Calculations on a neutral Sn vacancy in Al2SnO5 (Cmcm) (48-atom cell, from the pure elements) with DFT (PBEsol) yield a defect formation energy of 11.05 eV.